Calculated properties

[rev-vdW-DF2] a 5-atom Rh cluster on bare wurtzite ZnO(10-10), lowest form found, unreacted with the surface (remark: the same calculation in r2SCAN+rVV10 missed its lab check; the intact adatom is only metastable; the flat form isn't level): Eb/n relative to isolated adatoms (positive = attractive) = 1.59 eV, E_detach (one atom to an isolated adatom) = 2.42 eV
[r2SCAN] 2H-tungsten disulfide, C on the S site complexed with Mo on the W site, 2H polytype, at the measured lattice, charge 0, Cs symmetry, local vibrational mode: the 3rd highest of 5, mainly a stretch of Mo-C: harm. freq. = 628 cm⁻¹, harmonic frequency with ¹³C substituted for ¹²C at the defect C atom = 606 cm⁻¹
[TASK on r²SCAN geometries] heavily vanadium-doped SiGe (F-43m, 1.5×10²¹ dopant atoms/cm³ on 6.25% of the germanium sites), ordered alloy, periodic array of neutral dopants, at the undoped r2SCAN lattice, no spin-orbit coupling (remark: the same calculation in HSE06 missed its lab check): optical m* (undoped host, RBA, same hole density p) = 0.321 m₀, rigid-band unscreened plasma energy of the pristine host at equal hole density = 2.51 eV
[rev-vdW-DF2] bare Ta(110), ordered monolayer of the alkyne C6H10 (R-C≡CH → RCC* + ½ H2, R = butyl), 3.72 molecules per nm², 2 per cell: tail gauche bond count = 0 per cell, ⟨N_bonds⟩ (molecule–surface) = 6 per molecule, average C(molecule)–Ta(surface) bond distance = 2.23 Å
[PBEsol on r²SCAN geometries] amorphous Ta40W35Si25 with one Ta atom replaced by Sb, mean over sites (remark: not checked against measurements; a learned potential made the glass; only 1 site gave a value; sites were chosen for an easy hop of the host's atom): solute–vacancy binding energy for an adjacent Ta vacancy (positive = attraction) = 0.65 eV, activation barrier for a jump into an adjacent vacant Ta site = 0.05 eV, ΔEa vs Ta self-diffusion, vacancy hop (barrier difference − binding) = -1.01 eV
[PBEsol ΔSCF on HSE06 geometries] layer of (100)-oriented o-Hf0.5Zr0.5O2 with an amorphous SiO2 underlayer, Si atom (bonded to 4 O at 1.56 to 1.87 Å; 1.6 Å from the defect's centre; 4.6 Å into the amorphous SiO2 from the interface) at an O vacancy (charge +2; 5.7 Å into the amorphous SiO2 from the interface) in a stack (remark: atoms' shifts narrowly missed their lab check; one small model of the interface; the alloy is an ordered stand-in; includes a wider rearrangement of the stack; the frozen core made Si's shifts 12% too large in test molecules): ΔEB(Si 2p) relative to the same atom in the defect-free system = 1.76 eV, initial-state term of ΔEB(Si 2p) relative to the same atom in the defect-free model = 1.90 eV, Si 2p ΔBE, final-state part (with defect minus without, same atom) = -0.14 eV
[r²SCAN+rVV10] vitreous TeO2, reaction Te-O + HF → Te-F + H-O of one molecule with one Te-O bond, at one 2.22 Å bond picked for a low transition state, with the attacked Te bonded to 4 O, and the leaving O to 2 Te at an angle of 132° to the bond, in the product (remark: a learned potential made the glass; other bonds change too; the molecule splits at another bond first): Bader charge on Te at the site of attack = 2.39 e, Bader charge q(O) of the leaving atom = -1.25 e, Bader charge of the molecule-derived F = -0.76 e, q_Bader(transferred H) = 0.64 e
[PBEsol on r²SCAN geometries] clean Ru(10-10) surface, recoil ejection of Ru from the surface, kick along the outward normal to the Ru atom, which has 8 Ru-Ru bonds to the surface and is outermost, 0.92 nm² cell at 0 K (remark: the same calculation in r2SCAN missed its lab check on differences between elements' cohesive energies): neutral Ru removal energy at frozen geometry = 9.28 eV
[HSE06] 4H-silicon carbide, N on the C site complexed with the N interstitial, on the hexagonal site of C, net spin 1 μB at charge +1 and 0 μB at charge 0, in a metastable form at charge +1 (remark: such energies were too low in their lab check): vertical emission energy for recombination of a conduction band electron with the defect in charge state +1 = 2.32 eV, vertical photoionization energy for hole emission from charge state +1 = 0.83 eV
[rev-vdW-DF2] cleavage of hydrogen from surface-bound CH3CC, with CH2CC and H both staying adsorbed, on NiAl(100) terminated by aluminum (remark: not checked against measurements): reaction energy with each species adsorbed separately = -0.27 eV
[rev-vdW-DF2] the reaction SiH3Cl* → SiH3* + Cl* on Ru/Si-terminated CsCl-type RuSi(110) precovered with 3.1 PF3 per nm², 0.97 nm² cell (remark: not checked against measurements; it may split as it lands): reaction energy with each species adsorbed separately = 0.17 eV
[harmonic transition-state theory on RPBE//rev-vdW-DF2] AlHCl* dissociation to AlH* + Cl* on the (110) face of Al-terminated D0₂₃ (ZrAl3-type) ZrAl3: log10(kf/s⁻¹) at 200 °C = 9.7, log10(kf/s⁻¹) at 300 °C = 10.3, log10(kf/s⁻¹) at 400 °C = 10.7, log₁₀(k_−1/s⁻¹), reverse step, per site with θ = 1 for each reacting adsorbate, T = 300 °C = 10.4
[HSE06//r²SCAN+rVV10] isolated Pt adatom on the bare InAs(110) surface (remark: the same calculation in r2SCAN+rVV10 missed its lab check on barriers; the adatom is metastable, as it's lower once it enters or rearranges the surface; it may sink or react before it hops; probably depends on the cell's size): activation energy for adatom hopping along the easiest direction = 0.388 eV
[PBEsol] KTaO3 (potassium tantalate) (Pm-3m, no. 221), cubic perovskite structure, in shear on (001) along [110], other stresses relaxed (remark: the same calculation in r2SCAN missed its lab check; in r2SCAN an instability sets in before the peak): theoretical strength in shear τth (first local maximum of the Cauchy stress) = 37.9 GPa
[PBEsol ΔSCF on r²SCAN+rVV10 geometries] Ge(100)-(2×1):H,OH with one of each on every dimer and all OH along the same edge of the row, Al atom (in C2H6Al; bonded to 2 C, and to 2 O of the surface) of the adsorbed product of the step O-H* + AlMe3 → O-AlMe2* + CH4, coverage 0.78 per nm² (remark: its lab check passed, but had no case like this; its calibration, in a metal, may not carry over; the product may have lower forms): Al 2p3/2 BE (vs. E_vac of the adsorbate-free surface, one-point calibration to experiment) = 77.24 eV
[r²SCAN on HSE06 geometries] rutile TiO2 (P42/mnm), Os on Ti's site, charge +2, spin 1, about C2h symmetry, nucleus: Ti with 6 O at 1.84 to 2.09 Å, 3.05 Å from the atom with the most spin, mean of 2 alike: spin density integrated over the atom's Voronoi cell = 0.011 electrons
[r²SCAN ΔSCF] A-lanthanum oxide, N on the O site complexed with Zr on the La site, charge 0, on the O site with 4 La at 2.37 to 2.45 Å, atom: N with 1 Zr at 1.97 Å and 3 La at 2.39 Å, part of the defect (remark: such values missed their lab check): N 1s binding energy minus that of nitrogen substituting for oxygen in charge state -1 = 0.83 eV, initial-state N 1s binding-energy shift with respect to the N_O defect with charge -1 = 0.66 eV, final-state relaxation contribution to the N 1s BE shift (reference: N on the O sublattice at charge -1) = 0.17 eV
[HSE06] Si (silicon), substitutional Bi dopant complexed with a Si interstitial, net spin 0 μB at charge +1 and 1 μB at charge 0, in a metastable form at charge 0 (remark: such values missed their lab check): full width at half maximum of the emission band at 0 K for electron capture at charge +1 = 0.08 eV, luminescence band width at 0 K for capture of a hole by the defect with charge 0 = 0.09 eV
[r2SCAN] O substituted for the threefold N of a dangling bond backed by two Ga and one Al, near the interface of Si3N4 with the polar faces of Al0.25Ga0.75N, 1.1 Å into the Al0.25Ga0.75N from interface 2, the N face, (000-1), of Al0.25Ga0.75N against Si3N4 (remark: one site in one model; not checked against measurements): E_pass with O2 and N2 molecules, EF at midgap of Al0.25Ga0.75N, negative means exothermic = -4.19 eV
[r2SCAN] Ti3AlC(001)–amorphous HfO2–Ti3AlC(001) junction, Al atom (bonded to 1 O at 1.85 Å and 6 Ti at 2.73 to 2.85 Å; bonded to the added O; 0.3 Å into the electrode from the electrode's outer plane) at interstitial O (1.2 Å outside the electrode's outer plane) in a stack (remark: one small model of the interface; includes a wider rearrangement of the stack; the stack's own moments are left out): Bader charge on Al in the ground state = -0.38 e
[LDA] Y,Gd-codoped polar orthorhombic (Pca2_1) ZrO2 with Y on 3.12% and Gd on 3.12% of the cation sites and compensating vacancies on 1.56% of the O sites, stress-free, one quasi-random Zr30YGdO63 cell, lowest unconstrained path found for polarization reversal in 32 formula units (remark: not checked against measurements): switching barrier Eb = 25.0 meV per formula unit
[r2SCAN] amorphous multicomponent oxide with In, Ga and Zn cations in a mole ratio of 10:1:1, O atom (bonded to 3 In; 3.67 Å from the defect) at an O vacancy holding one H (charge -1; as H on metal; the missing O was bonded to 4 In; nearest metals In at 2.0 Å, In at 2.5 Å, In at 2.5 Å, Ga at 2.7 Å and In at 3.2 Å) (remark: not checked against measurements; a learned potential made the glass; it may ionize in a larger cell; metals trap two of the electrons, and in HSE06 such forms are almost never as stable as charge +1; includes a lasting rearrangement of the glass; without the cell's charged background, about 0.2 eV higher per unit of positive charge; with the core hole its sign may differ): initial-state contribution to the O 1s binding energy shift from the average over O atoms in the defect-free film = -0.31 eV, O 1s binding energy shift without final-state effects, relative to the same atom in the absence of the defect = -0.04 eV
[r2SCAN] amorphous multicomponent oxide with In, Ga and Zn cations in a mole ratio of 2:3:1, O atom (neighbours Ga at 1.98 Å (which has 4 O), In at 2.16 Å (6 O), In at 2.33 Å (5 O), In at 2.56 Å (6 O); 2.78 Å from the defect) at interstitial H (charge -1; as H on metal; nearest metals Ga at 1.7 Å, In at 2.2 Å, Ga at 2.8 Å, Zn at 2.9 Å and In at 3.0 Å) (remark: not checked against measurements; a learned potential made the glass; usually not the lowest form at this charge; includes a lasting rearrangement of the glass; without the cell's charged background, about 0.2 eV higher per unit of positive charge; with the core hole its sign may differ): initial-state contribution to the O 1s binding energy shift from the average over O atoms in the defect-free film = 0.21 eV, O 1s binding energy shift without final-state effects, relative to the same atom in the absence of the defect = 0.90 eV
[r²SCAN ΔSCF on r²SCAN+rVV10 geometries] clean cubic TaN(100) in a distorted geometry, Cl atom (bonded to Ta of the surface; one of 3 alike) of reacted PCl3 (split into P (on N and Ta) and 3 × Cl (on Ta)), coverage 0.65 per nm² (remark: its lab check passed, but had no case like this; the thin slab distorts; the surface is metastable, as it has a lower form; the slab is probably too thin, so it may be 0.4 eV off; other products may be lower): BE(Cl 2p3/2) relative to the Fermi edge with single-line experimental calibration = 198.18 eV
[r²SCAN+rVV10//rev-vdW-DF2] N(CH3)2-precovered (3.9 nm⁻²), Si-terminated TaSi2(10-12) with adsorbed SiH2Cl2, 1.53 nm² cell (remark: a rough estimate, and no saddle): adlayer penetration energy, referenced to the gas-phase molecule = 0.37 eV
[r²SCAN with HSE06 band edges] luzonite Ga3AlAs4 (P-43m), Ag on Al's site, an ordered alloy (remark: less sure for a partly filled d or f shell): (-/0) CTL above the VBM = 0.45 eV, (-/0) CTL below the CBM = 1.22 eV, (2-/-) CTL above the VBM = 0.84 eV, (2-/-) CTL below the CBM = 0.83 eV
[r²SCAN+rVV10//rev-vdW-DF2] Al(N(CH3)2)2Cp adsorbed on Al/Cu-terminated η2-CuAl(001) (axes b < c < a) (remark: the same calculation in rev-vdW-DF2 missed its lab check on binding energies; an adsorbate's ring lies on the surface, and has nearly left its metal): Gibbs free energy change on adsorption (harmonic) at 200 °C and 10 Pa = -1.58 eV, Gibbs free energy change on adsorption (harmonic) at 300 °C and 10 Pa = -1.21 eV, Gibbs free energy change on adsorption (harmonic) at 400 °C and 10 Pa = -0.85 eV
[r2SCAN] Ag (Fm-3m), in tension along [100], other stresses relaxed (remark: not checked against measurements; in r2SCAN an instability sets in before the peak): critical engineering strain εc at peak tensile stress = 35 %
[r2SCAN] regular O atom near the interface of SiO2 on Si0.5Ge0.5(001) strained to Si, 0.5 Å into the amorphous SiO2 from interface 2, total charge +1, reaction: H in a bond of the channel → H on the interface's O (remark: one path at one site in one model; more than one step, with one saddle converged; only H's modes are counted; not checked against measurements): zero-point energy correction to the forward activation energy, with hydrogen = -0.094 eV, forward-barrier shift from zero-point motion with deuterium = -0.066 eV, ΔZPE of the reverse barrier with hydrogen = -0.195 eV, zero-point contribution to the barrier of the back reaction with deuterium = -0.138 eV, ZPE correction to the reaction energy (H) = 0.102 eV, zero-point vibrational energy (ZPVE) correction to the energy of reaction, deuterium case = 0.072 eV
[DD-PBE0 on HSE06 geometries] monoclinic zirconia, Ca on the Zr site complexed with a vacant O site, charge -1, spin 1/2, on the O site with 3 Zr at a mean 2.09 Å, about C1 symmetry, nucleus: Zr with 7 O at 2.06 to 2.27 Å, 3.4 Å from the atom with the most spin (remark: not checked against measurements): CQ(⁹¹Zr) = -26.5 MHz
[r2SCAN] Hf atom inserted into amorphous Ta50N32O18, relaxed from the largest voids, mean over sites (remark: not checked against measurements; a learned potential made the glass): solution energy referenced to bulk Hf = -1.25 eV
[HSE06 ΔSCF on r²SCAN+rVV10 geometries] fluorinated m-HfO2(-111) at a coverage of 18.3 F atoms nm⁻², surface F atom (bonded to 2 Hf; 0.3 Å below the adsorbate-free surface's top heavy atom; one of 2 alike) beside intact adsorbed MgCp2, coverage 0.76 per nm² (remark: its lab check passed, but had no case like this; the surface is metastable, as it has a lower form; partly dissociated, with a bond stretched by over 18%; a bond of the surface opens): F 1s BE (vs. E_vac of the adsorbate-free surface, one-point calibration to experiment) = 692.10 eV